compound	space group	case	functional	remark	result	experiment
chalcopyrite ZnSnP$_{2}$	I-42d	Mg$_{Sn}$ center, on 1 of 10 sublattice sites	DFT-PBEsol	-	computed widest gap near the Fermi level 0.812 eV; computed gap between filled and empty levels 0.000 eV	undoped ZnSnP2 (I-42d): band gap = 1.66 eV
(100) Pt$_{8}$Al surface	I4/mmm	8.3 Å slab	HSEsol	-	computed band gap 0.00 eV	-
Hf$_{6}$Fe$_{5}$Co	Immm	-	DFT-PBEsol	-	density of states within about 0.4 eV of the Fermi level 0.612 states/eV per atom; spin polarisation near the Fermi level 22.41 %; largest spin moment on one atom 0.678 μB	-
Ag$_{2}$RhBr$_{6}$	P-31m	neutral V$_{Br}$ center, 27-atom supercell, referenced to the pure elements	HSE06+D3(BJ)	doubtful: it includes the strain energy of another functional's geometry	defect formation energy 1.12 eV	-
(110) KNa$_{2}$P surface	Fm-3m	12.7 Å slab	DFT-r2SCAN	-	electron affinity 2.29 eV	-
Zr$_{2}$N$_{2}$O	Immm	substitutional vanadium on the Zr site, 25% V-doped, at a (100) biaxial strain of +3% (ordered structure's axes)	DFT-HSE06	doubtful	computed widest gap near the Fermi level 2.481 eV; computed gap between filled and empty levels 2.481 eV	-
Ti6VCrMn8	I4/mmm	-	DFT (LDA)	doubtful: it includes the strain energy of another functional's geometry	energy of formation -0.29 eV/atom	-
Ti	C2/m	Ta$_{Ti}$ center (site 1 of 2), on 1 of 36 sublattice sites	optB88-vdW	-	density of states within about 0.4 eV of the Fermi level 1.473 states/eV per atom	-
(11-20) SrPtPoO$_{6}$ surface	P312	10.8 Å slab	DFT-HSE06	-	computed smallest direct gap 1.438 eV	-
Fr$_{2}$ThAt$_{6}$	Fm-3m	Cl$_{At}$ center, on 1 of 24 sublattice sites	DFT-PBEsol	-	substitution energy -1.18 eV	-
tetragonal SrCuO$_{2}$	-	-	HISS	-	density of states within about 0.4 eV of the Fermi level 0.139 states/eV per atom	-
(100) InSnBi surface	I4mm	7.2 Å slab	DFT-HSE06	doubtful: it includes the strain energy of another functional's geometry	surface energy 0.24 J/m2	-
GeSi$_{6}$	R-3m	Al$_{Ge}$ center, on 1 of 8 sublattice sites	DFT-HSE06	-	computed gap between filled and empty levels 0.000 eV	-
NbNiGe	I4/mmm	-	DFT-r2SCAN	-	density of states within about 0.4 eV of the Fermi level 0.615 states/eV per atom	-
AgAuIn$_{2}$Te$_{8}$	P-1	-	DFT-HSE06	-	volume 30.8 Å³/atom	-
(11-20) Zn$_{4}$SSe$_{3}$ surface	P3m1	3.9 Å slab	DFT-PBEsol	-	ionization energy 6.07 eV	-